Relaxed structures from a DFT study of an ordered monolayer of the thiol C7H8S (R-SH → RS* + ½ H2, R = benzyl) on bare TiN(100)

They can include metastable forms, forms that only their symmetry keeps from distorting, and reference structures, such as a clean host or a free molecule. Many lattices were held, and may come from another functional. Learned potentials proposed many of the starting structures, and made any amorphous part.

A slab (14 C, 14 H, 20 N, 2 S and 20 Ti atoms), relaxed in rev-vdW-DF2 with the first 20 atoms held:
70
Lattice="0 10.77 0 -4.1423 -0.8285 0 0 0 30" pbc="T T F"
Ti -2.071 -0.414 1
N 0 0 1
N -2.485 1.657 1
Ti -0.414 2.071 1
Ti -2.9 3.728 1
N -0.828 4.142 1
N -3.314 5.799 1
Ti -1.243 6.213 1
Ti -3.728 7.87 1
N -1.657 8.285 1
N -2.071 -0.414 3.112
Ti 0 0 3.112
Ti -2.485 1.657 3.112
N -0.414 2.071 3.112
N -2.9 3.728 3.112
Ti -0.828 4.142 3.112
Ti -3.314 5.799 3.112
N -1.243 6.214 3.112
N -3.728 7.87 3.112
Ti -1.657 8.285 3.112
Ti -0.416 2.066 5.216
Ti -2.879 3.722 5.243
Ti -1.225 6.221 5.225
Ti -3.742 7.861 5.223
N -0.01 10.766 5.25
Ti -2.085 -0.405 5.251
N -2.488 1.655 5.253
N -0.814 4.143 5.253
N -3.297 5.799 5.264
N -1.669 8.284 5.272
Ti -0.025 0.004 7.261
N -0.434 2.054 7.29
Ti -0.793 4.139 7.267
N -1.16 6.186 7.284
N -3.792 7.899 7.278
Ti -2.492 1.668 7.448
N -2.868 3.755 7.365
Ti -3.293 5.824 7.368
Ti -1.682 8.25 7.366
N -2.09 10.346 7.392
S -2.703 7.044 9.54
H -0.185 0.842 9.653
S -2.889 1.924 9.798
H -2.661 -0.47 10.142
H -1.524 4.971 10.069
C -3.462 0.266 10.321
H -0.528 6.427 10.401
C -1.53 5.984 10.509
C -3.938 0.168 11.751
H -2.814 3.947 11.791
C -1.948 5.921 11.949
H -3.447 8.836 11.855
H -0.401 3.059 11.957
C -0.342 2.082 12.444
H -1.153 7.876 12.42
C -3.876 9.69 12.388
C -2.603 4.791 12.456
C -1.674 6.995 12.808
C -0.814 1.924 13.748
C -0.211 10.36 13.689
C -2.968 4.73 13.802
H -3.492 3.847 14.179
C -2.039 6.932 14.152
H -0.142 9.381 14.169
H -1.24 2.783 14.272
C -0.755 0.678 14.373
C -2.683 5.798 14.654
H -1.812 7.772 14.813
H -1.136 0.555 15.39
H -2.974 5.752 15.707

A slab (14 C, 14 H, 20 N, 2 S and 20 Ti atoms), relaxed in rev-vdW-DF2 with the first 20 atoms held:
70
Lattice="0 10.77 0 -4.1423 -0.8285 0 0 0 30" pbc="T T F"
Ti -2.071 -0.414 1
N 0 0 1
N -2.485 1.657 1
Ti -0.414 2.071 1
Ti -2.9 3.728 1
N -0.828 4.142 1
N -3.314 5.799 1
Ti -1.243 6.213 1
Ti -3.728 7.87 1
N -1.657 8.285 1
N -2.071 -0.414 3.112
Ti 0 0 3.112
Ti -2.485 1.657 3.112
N -0.414 2.071 3.112
N -2.9 3.728 3.112
Ti -0.828 4.142 3.112
Ti -3.314 5.799 3.112
N -1.243 6.214 3.112
N -3.728 7.87 3.112
Ti -1.657 8.285 3.112
Ti -0.417 2.066 5.217
Ti -2.879 3.723 5.243
Ti -1.226 6.22 5.225
Ti -3.743 7.861 5.224
N -0.01 10.766 5.249
Ti -2.085 -0.403 5.253
N -2.489 1.656 5.253
N -0.815 4.144 5.251
N -3.299 5.799 5.262
N -1.67 8.284 5.273
Ti -0.025 0.004 7.26
N -0.434 2.056 7.292
Ti -0.794 4.14 7.264
N -1.161 6.187 7.283
N -3.792 7.898 7.281
N -2.87 3.756 7.365
Ti -3.297 5.825 7.37
Ti -1.683 8.25 7.363
N -2.09 10.348 7.393
Ti -2.494 1.668 7.452
S -2.715 7.009 9.548
H -0.19 0.853 9.67
S -2.874 1.92 9.804
H -2.659 -0.481 10.115
H -1.593 4.9 10.058
C -3.45 0.259 10.32
H -0.541 6.327 10.366
C -1.554 5.914 10.494
C -3.895 0.152 11.758
H -2.887 3.923 11.794
H -0.48 3.006 11.94
C -1.943 5.863 11.943
H -3.273 8.857 11.889
C -0.36 2.042 12.439
H -1.059 7.782 12.413
C -3.751 9.691 12.412
C -2.631 4.755 12.457
C -1.612 6.92 12.802
C -0.819 1.872 13.746
C -0.075 10.349 13.716
C -2.976 4.701 13.808
H -3.527 3.837 14.189
C -1.959 6.866 14.151
H -4.092 8.552 14.208
H -1.299 2.709 14.258
C -0.685 0.64 14.387
C -2.638 5.755 14.659
H -1.686 7.694 14.81
H -1.06 0.506 15.405
H -2.915 5.716 15.716

A slab (14 C, 14 H, 20 N, 2 S and 20 Ti atoms), relaxed in rev-vdW-DF2 with the first 20 atoms held:
70
Lattice="5.7992 3.3138 0 -3.3138 5.7992 0 0 0 30" pbc="T T F"
N 0 0 1
Ti -0.414 2.071 1
N 1.657 2.485 1
Ti 3.728 2.9 1
N -0.828 4.142 1
Ti 1.243 4.556 1
N 3.314 4.971 1
Ti -1.243 6.213 1
N 0.828 6.628 1
Ti 2.9 7.042 1
Ti 0 0 3.112
N -0.414 2.071 3.112
Ti 1.657 2.485 3.112
N 3.728 2.9 3.112
Ti -0.828 4.142 3.112
N 1.243 4.557 3.112
Ti 3.314 4.971 3.112
N -1.243 6.213 3.112
Ti 0.828 6.628 3.112
N 2.9 7.042 3.112
Ti -0.412 2.069 5.228
Ti 3.753 2.898 5.23
Ti 1.217 4.558 5.223
Ti -1.273 6.19 5.245
Ti 2.927 7.069 5.225
N 1.663 2.484 5.254
N 5.793 3.317 5.259
N -0.824 4.14 5.261
N 3.307 4.973 5.25
N 0.827 6.628 5.254
Ti 3.316 4.966 7.243
N -0.422 2.063 7.327
Ti 1.64 2.491 7.262
N 3.704 2.897 7.34
N 1.274 4.579 7.314
Ti 0.829 6.632 7.257
N 2.901 7.025 7.334
N -1.238 6.216 7.378
Ti -0.818 4.141 7.463
Ti 2.473 9.103 7.491
H 3.202 3.474 9.797
S -0.403 3.923 9.814
H 0.994 5.918 9.841
S 2.305 9.003 9.859
H 4.057 5.058 9.987
H -0.764 6.294 10.022
C 4.021 3.999 10.323
C 0.051 5.622 10.352
H 2.004 2.737 11.634
H 2.183 6.664 11.682
C 3.796 3.934 11.807
C 0.242 5.727 11.842
H -0.27 1.817 12.29
C 2.702 3.226 12.322
H -1.67 4.837 12.313
C 1.404 6.308 12.365
C 4.679 4.57 12.691
C -0.758 5.284 12.719
C 2.493 3.151 13.698
C 1.563 6.453 13.742
H 1.637 2.595 14.086
C 4.473 4.488 14.068
C -0.591 5.417 14.098
H 2.473 6.912 14.135
C 3.382 3.776 14.573
C 0.569 6.004 14.611
H -0.634 1.676 14.75
H -1.377 5.071 14.774
H 3.219 3.715 15.653
H 0.697 6.111 15.692

A slab (7 C, 7 H, 12 N, 1 S and 12 Ti atoms), relaxed in rev-vdW-DF2 with the first 12 atoms held:
39
Lattice="-3.3138 5.7992 0 -4.1423 -0.8285 0 0 0 30" pbc="T T F"
Ti -2.071 -0.414 1
N 0 0 1
Ti -4.557 1.243 1
N -2.485 1.657 1
N -4.971 3.314 1
Ti -2.9 3.728 1
N -2.071 -0.414 3.112
Ti 0 0 3.112
N -4.557 1.243 3.112
Ti -2.485 1.657 3.112
Ti -4.971 3.314 3.112
N -2.9 3.728 3.112
Ti -2.085 -0.405 5.225
Ti -4.542 1.231 5.226
N -2.476 1.662 5.27
N -4.972 3.313 5.253
Ti -2.902 3.729 5.257
N -3.323 5.793 5.267
N -4.514 1.288 7.283
Ti -4.976 3.317 7.256
N -5.432 5.338 7.288
Ti -0.025 0.012 7.371
Ti -2.454 1.644 7.373
N -2.901 3.728 7.425
S -1.096 0.964 9.542
H -5.601 4.666 9.852
C -1.884 -0.364 10.536
H -4.186 2.896 10.536
H -2.755 0.084 11.039
C -3.823 3.498 11.377
C -4.251 4.822 11.526
H -2.655 1.879 12.187
C -2.971 2.916 12.318
C -3.795 5.556 12.633
H -0.795 0.798 12.755
C -2.524 3.651 13.415
C -2.938 4.978 13.57
H -1.84 3.201 14.14
H -6.724 4.739 14.418

A slab (7 C, 7 H, 12 N, 1 S and 12 Ti atoms), relaxed in rev-vdW-DF2 with the first 12 atoms held:
39
Lattice="-3.3138 5.7992 0 -4.1423 -0.8285 0 0 0 30" pbc="T T F"
Ti -2.071 -0.414 1
N 0 0 1
Ti -4.557 1.243 1
N -2.485 1.657 1
N -4.971 3.314 1
Ti -2.9 3.728 1
N -2.071 -0.414 3.112
Ti 0 0 3.112
N -4.557 1.243 3.112
Ti -2.485 1.657 3.112
Ti -4.971 3.314 3.112
N -2.9 3.728 3.112
Ti -2.072 -0.415 5.224
Ti -4.542 1.209 5.237
N -2.481 1.666 5.259
N -4.967 3.306 5.251
Ti -2.904 3.761 5.251
N -3.314 5.797 5.259
N -4.541 1.266 7.348
Ti -2.466 1.649 7.275
Ti -4.971 3.319 7.258
N -5.399 5.37 7.298
N -2.89 3.724 7.396
Ti -4.143 -0.82 7.463
H -4.44 3.835 9.724
S -0.359 0.363 9.799
C -4.293 4.589 10.524
H -3.404 2.026 10.708
H -5.297 4.816 10.921
C -3.049 2.653 11.533
C -3.404 4.005 11.586
H -2.014 1.018 12.482
C -2.275 2.078 12.544
H -4.039 -0.785 12.712
C -2.957 4.779 12.67
C -1.835 2.853 13.616
C -6.318 3.38 13.674
H -5.352 1.582 14.396
H -5.963 3.999 14.502

A slab (7 C, 7 H, 12 N, 1 S and 12 Ti atoms), relaxed in rev-vdW-DF2 with the first 12 atoms held:
39
Lattice="-3.3138 5.7992 0 -4.1423 -0.8285 0 0 0 30" pbc="T T F"
Ti -2.071 -0.414 1
N 0 0 1
Ti -4.557 1.243 1
N -2.485 1.657 1
N -4.971 3.314 1
Ti -2.9 3.728 1
N -2.071 -0.414 3.112
Ti 0 0 3.112
N -4.557 1.243 3.112
Ti -2.485 1.657 3.112
Ti -4.971 3.314 3.112
N -2.9 3.728 3.112
Ti -2.07 -0.414 5.224
Ti -2.914 3.762 5.237
N -4.142 -0.826 5.259
Ti -4.551 1.21 5.251
N -2.489 1.665 5.252
N -4.974 3.305 5.259
N -2.057 -0.399 7.298
Ti -2.484 1.652 7.258
Ti -4.989 3.322 7.275
N -2.914 3.705 7.349
N -4.565 1.247 7.396
Ti -3.313 5.791 7.464
H -3.022 1.137 9.723
S -7.101 4.61 9.8
C -3.164 0.384 10.523
H -4.044 2.949 10.712
H -2.159 0.157 10.916
C -4.401 2.322 11.537
C -4.049 0.97 11.589
C -5.171 2.9 12.549
H -5.431 3.959 12.488
C -4.497 0.195 12.672
H -3.418 5.758 12.714
C -5.614 2.125 13.621
C -1.133 1.597 13.677
H -2.094 3.396 14.402
H -1.49 0.979 14.505

A slab (14 C, 14 H, 28 N, 2 S and 28 Ti atoms), relaxed in rev-vdW-DF2 with the first 28 atoms held:
86
Lattice="-5.7992 7.4561 0 -5.7992 -3.3138 0 0 0 30" pbc="T T F"
Ti -6.214 -1.243 1
N -4.142 -0.829 1
Ti -2.071 -0.414 1
N 0 0 1
N -6.628 0.828 1
Ti -4.557 1.243 1
N -2.485 1.657 1
N -9.113 2.485 1
Ti -7.042 2.9 1
N -4.971 3.314 1
Ti -2.9 3.728 1
Ti -9.527 4.556 1
N -7.456 4.971 1
Ti -5.385 5.385 1
N -6.214 -1.243 3.112
Ti -4.142 -0.829 3.112
N -2.071 -0.414 3.112
Ti 0 0 3.112
Ti -6.628 0.828 3.112
N -4.557 1.243 3.112
Ti -2.485 1.657 3.112
Ti -9.113 2.485 3.112
N -7.042 2.9 3.112
Ti -4.971 3.314 3.112
N -2.9 3.728 3.112
N -9.527 4.557 3.112
Ti -7.456 4.971 3.112
N -5.385 5.385 3.112
Ti -6.206 -1.253 5.224
Ti -2.073 -0.421 5.245
Ti -8.706 0.426 5.213
N -6.633 0.829 5.245
Ti -4.567 1.227 5.235
N -2.491 1.654 5.248
Ti -7.061 2.906 5.217
N -4.975 3.314 5.248
Ti -9.538 4.551 5.224
Ti -5.355 5.405 5.249
N -4.143 -0.834 5.274
N -0.004 0.002 5.272
N -9.111 2.486 5.254
N -7.448 4.975 5.256
Ti -2.501 1.635 7.242
N -6.284 -1.208 7.284
Ti -6.652 0.838 7.252
N -7.006 2.91 7.299
Ti -4.955 3.313 7.266
N -2.909 3.701 7.316
N -9.483 4.542 7.253
Ti -7.446 4.984 7.262
Ti -4.184 -0.834 7.373
N -2.076 -0.415 7.417
N -4.572 1.234 7.399
Ti -9.09 2.478 7.427
Ti -11.563 4.155 7.381
N -5.37 5.389 7.425
S -4.838 -2.196 9.537
S -8.322 2.535 9.715
H -5.568 3.636 9.771
H -7.143 -1.444 9.93
H -2.088 -0.54 10.054
H -5.667 1.205 10.257
H -4.842 5.861 10.437
C -4.863 3.191 10.49
C -6.279 -1.702 10.574
C -4.954 1.831 10.798
C -9.706 2.175 10.879
C -1.586 -0.615 11.025
H -6.021 -0.811 11.164
C -3.992 4.031 11.197
H -8.205 4.894 11.437
C -0.771 0.437 11.465
C -4.18 1.294 11.826
H -9.508 2.762 11.79
C -7.575 5.705 11.812
H -4.239 0.23 12.068
C -3.219 3.478 12.23
C -3.32 2.126 12.55
C -5.956 -2.98 12.72
H -8.342 0.815 12.794
H -5.311 -2.167 13.071
C -6.951 5.608 13.059
H -2.718 1.709 13.361
C -6.148 6.658 13.515
H -7.083 4.712 13.671
H -5.659 6.59 14.49

A slab (14 C, 14 H, 28 N, 2 S and 28 Ti atoms), relaxed in rev-vdW-DF2 with the first 28 atoms held:
86
Lattice="-5.7992 7.4561 0 -5.7992 -3.3138 0 0 0 30" pbc="T T F"
Ti -6.214 -1.243 1
N -4.142 -0.829 1
Ti -2.071 -0.414 1
N 0 0 1
N -6.628 0.828 1
Ti -4.557 1.243 1
N -2.485 1.657 1
N -9.113 2.485 1
Ti -7.042 2.9 1
N -4.971 3.314 1
Ti -2.9 3.728 1
Ti -9.527 4.556 1
N -7.456 4.971 1
Ti -5.385 5.385 1
N -6.214 -1.243 3.112
Ti -4.142 -0.829 3.112
N -2.071 -0.414 3.112
Ti 0 0 3.112
Ti -6.628 0.828 3.112
N -4.557 1.243 3.112
Ti -2.485 1.657 3.112
Ti -9.113 2.485 3.112
N -7.042 2.9 3.112
Ti -4.971 3.314 3.112
N -2.9 3.728 3.112
N -9.527 4.557 3.112
Ti -7.456 4.971 3.112
N -5.385 5.385 3.112
N -5.796 -3.312 5.24
Ti -6.202 -1.224 5.235
Ti -2.084 -0.403 5.218
N -9.123 2.48 5.235
Ti -7.046 2.887 5.247
Ti -2.892 3.714 5.21
Ti -9.504 4.574 5.209
Ti -5.412 5.371 5.224
N -4.136 -0.828 5.276
N -6.626 0.826 5.276
Ti -4.553 1.231 5.257
N -2.48 1.663 5.27
N -4.975 3.306 5.255
N -7.457 4.971 5.263
Ti -9.121 2.477 7.225
N -2.959 3.761 7.249
Ti -5.795 7.452 7.222
N -6.15 -1.276 7.302
N -2.037 -0.356 7.289
Ti -5.007 3.304 7.262
N -9.554 4.505 7.269
Ti -4.087 -0.843 7.374
Ti -6.616 0.792 7.384
N -4.549 1.242 7.434
Ti -2.475 1.703 7.372
N -7.063 2.893 7.43
Ti -7.467 4.979 7.375
N -5.396 5.38 7.393
S -7.387 -0.447 9.548
H -9.118 1.221 9.568
S -8.461 5.829 9.579
H -9.584 3.687 9.726
C -8.669 0.565 10.346
H -3.43 1.144 10.468
C -9.081 4.34 10.466
H -5.996 7.307 10.521
H -8.187 3.811 10.838
H -8.146 1.24 11.045
C -4.13 1.757 11.044
C -3.98 3.148 11.071
C -5.603 -3.024 11.445
C -10.028 4.666 11.584
H -5.252 0.047 11.731
C -5.154 1.134 11.764
C -4.894 3.912 11.82
H -4.796 5.003 11.851
H -1.761 0.421 12.342
C -0.691 0.598 12.479
C -6.044 1.898 12.521
C -5.915 3.292 12.54
C -9.555 5.217 12.785
H -8.485 5.42 12.897
H -6.83 1.408 13.103
H -6.605 3.898 13.133
C -6.008 -2.171 13.671
C -4.637 -1.935 13.822
H -6.7 -1.925 14.48
H -4.254 -1.503 14.75

A slab (14 C, 14 H, 28 N, 2 S and 28 Ti atoms), relaxed in rev-vdW-DF2 with the first 28 atoms held:
86
Lattice="-5.7992 7.4561 0 -5.7992 -3.3138 0 0 0 30" pbc="T T F"
Ti -6.214 -1.243 1
N -4.142 -0.829 1
Ti -2.071 -0.414 1
N 0 0 1
N -6.628 0.828 1
Ti -4.557 1.243 1
N -2.485 1.657 1
N -9.113 2.485 1
Ti -7.042 2.9 1
N -4.971 3.314 1
Ti -2.9 3.728 1
Ti -9.527 4.556 1
N -7.456 4.971 1
Ti -5.385 5.385 1
N -6.214 -1.243 3.112
Ti -4.142 -0.829 3.112
N -2.071 -0.414 3.112
Ti 0 0 3.112
Ti -6.628 0.828 3.112
N -4.557 1.243 3.112
Ti -2.485 1.657 3.112
Ti -9.113 2.485 3.112
N -7.042 2.9 3.112
Ti -4.971 3.314 3.112
N -2.9 3.728 3.112
N -9.527 4.557 3.112
Ti -7.456 4.971 3.112
N -5.385 5.385 3.112
Ti -6.204 -1.231 5.231
Ti -2.064 -0.406 5.24
Ti -4.568 1.234 5.229
N -9.111 2.484 5.241
Ti -7.027 2.898 5.218
Ti -2.904 3.723 5.241
Ti -9.544 4.561 5.21
N -7.458 4.974 5.243
Ti -5.385 5.383 5.231
N -5.802 -3.309 5.267
N -4.139 -0.83 5.271
N -6.632 0.832 5.269
N -2.485 1.658 5.256
N -4.969 3.311 5.267
Ti -9.123 2.467 7.234
N -9.476 4.527 7.248
Ti -7.443 4.99 7.237
N -6.259 -1.199 7.304
N -4.515 1.2 7.293
Ti -2.479 1.659 7.256
N -7.094 2.934 7.271
Ti -4.16 -0.861 7.368
N -2.063 -0.412 7.416
Ti -6.612 0.863 7.37
Ti -4.989 3.297 7.371
N -2.904 3.729 7.416
Ti -11.579 4.149 7.375
N -5.385 5.382 7.416
S -4.773 -2.317 9.517
S -5.629 2.033 9.554
H -7.678 3.325 9.826
H -6.916 -1.27 10.032
H -9.061 1.279 10.196
C -6.911 2.939 10.525
C -6.113 -1.734 10.632
H -2.904 0.705 10.847
H -6.428 3.803 11.008
C -8.601 1.186 11.187
H -5.698 -0.933 11.269
C -2.206 0.114 11.452
C -0.842 0.433 11.454
C -7.516 2.005 11.532
H -4.111 2.896 11.777
C -3.289 3.548 12.083
H -3.759 -1.169 12.225
C -2.691 -0.941 12.229
H -10.496 4.007 12.217
C -5.77 7.108 12.233
C -6.949 1.868 12.807
C -7.619 5.749 13.003
C -6.252 6.047 12.998
H -6.105 2.506 13.089
C -2.706 3.408 13.345
H -8 4.914 13.598
H -5.553 5.447 13.587
C -7.44 0.922 13.708
H -3.074 2.646 14.037
H -6.981 0.822 14.695

A slab (14 C, 14 H, 28 N, 2 S and 28 Ti atoms), relaxed in rev-vdW-DF2 with the first 28 atoms held:
86
Lattice="-5.7992 7.4561 0 -5.7992 -3.3138 0 0 0 30" pbc="T T F"
Ti -6.214 -1.243 1
N -4.142 -0.829 1
Ti -2.071 -0.414 1
N 0 0 1
N -6.628 0.828 1
Ti -4.557 1.243 1
N -2.485 1.657 1
N -9.113 2.485 1
Ti -7.042 2.9 1
N -4.971 3.314 1
Ti -2.9 3.728 1
Ti -9.527 4.556 1
N -7.456 4.971 1
Ti -5.385 5.385 1
N -6.214 -1.243 3.112
Ti -4.142 -0.829 3.112
N -2.071 -0.414 3.112
Ti 0 0 3.112
Ti -6.628 0.828 3.112
N -4.557 1.243 3.112
Ti -2.485 1.657 3.112
Ti -9.113 2.485 3.112
N -7.042 2.9 3.112
Ti -4.971 3.314 3.112
N -2.9 3.728 3.112
N -9.527 4.557 3.112
Ti -7.456 4.971 3.112
N -5.385 5.385 3.112
Ti -6.21 -1.218 5.22
Ti -2.073 -0.41 5.233
Ti -4.566 1.268 5.242
N -9.115 2.484 5.242
Ti -7.021 2.886 5.234
Ti -2.904 3.722 5.22
N -11.596 4.141 5.245
Ti -9.518 4.563 5.23
N -7.459 4.966 5.25
Ti -5.402 5.349 5.234
N -4.142 -0.819 5.255
N -6.628 0.83 5.265
N -2.483 1.659 5.265
N -4.97 3.313 5.258
Ti -9.121 2.479 7.226
Ti -5.808 7.448 7.241
N -6.19 -1.27 7.294
Ti -4.125 -0.822 7.268
N -8.71 0.436 7.276
Ti -2.468 1.686 7.297
Ti -7.465 4.975 7.298
N -2.065 -0.408 7.366
Ti -6.627 0.821 7.432
N -4.542 1.248 7.372
N -7.065 2.885 7.365
N -9.539 4.545 7.357
N -5.387 5.393 7.361
Ti -4.981 3.309 7.454
S -6.748 -0.118 9.684
H -10.163 2.374 9.894
S -4.863 3.301 9.874
H -7.457 3.765 9.904
H -9.752 4.773 9.989
C -7.594 4.838 10.072
C -8.878 5.404 10.16
C -6.459 5.62 10.345
C -5.072 5.024 10.433
C -3.248 -0.706 10.479
H -4.255 -0.283 10.547
C -0.841 -0.474 10.648
C -2.118 0.083 10.717
H -8.385 1.278 10.786
H -5.777 -3.161 10.893
C -7.345 1.011 11.015
H -2.229 1.138 10.965
H -6.71 1.911 10.981
H -4.759 5.055 11.493
C -7.242 0.32 12.343
H -3.508 3.007 12.382
H -5.144 0.778 12.585
C -2.549 2.989 12.912
C -6.013 0.273 13.02
C -2.431 2.308 14.125
C -5.891 -0.412 14.228
H -3.305 1.813 14.556
H -4.925 -0.446 14.739
C -7 -1.056 14.785
H -6.905 -1.593 15.731
